Calculated properties

amorphous phase of In-Ga-Zn-O with 10:1:1 cation stoichiometry, In atom (bonded to 6 O; 3.91 Å from the defect) at an O vacancy with one H 2.1 Å away (charge -1; as H on metal; the missing O was bonded to 3 In and 1 Zn; the metals nearest to the vacant site are In at 1.6 Å, In at 1.8 Å, Zn at 2.4 Å, In at 2.8 Å and In at 3.5 Å) by r²SCAN (remark: not checked against measurements; a learned potential made the glass; it may ionize in a larger cell; metals trap two of the electrons, and in HSE06 such forms are almost never as stable as charge +1; without the cell's charged background, about 0.2 eV higher per unit of positive charge; with the core hole its sign may differ) -> initial-state In 1s core-level shift (CLS) from the mean In binding energy in the defect-free film 0.16 eV, initial-state ΔBE(In 1s) vs. the same atom without the defect 0.07 eV
amorphous In-Ga-Zn oxide (In:Ga:Zn = 3:2:1), In atom (bonded to 6 O; 3.39 Å from the defect) at interstitial H (charge -1; as H on metal; nearest metals Ga at 1.6 Å, Zn at 1.8 Å, Ga at 2.9 Å, Ga at 3.2 Å and In at 3.4 Å) by r²SCAN (remark: not checked against measurements; a learned potential made the glass; usually not the lowest form at this charge; without the cell's charged background, about 0.2 eV higher per unit of positive charge; with the core hole its sign may differ) -> initial-state In 1s core-level shift (CLS) from the mean In binding energy in the defect-free film 0.01 eV, initial-state ΔBE(In 1s) vs. the same atom without the defect -0.09 eV